With DFT-r2SCAN, we obtain for MnRu7Si8 (R3) a total magnetic moment per atom of 0.00 μB/atom.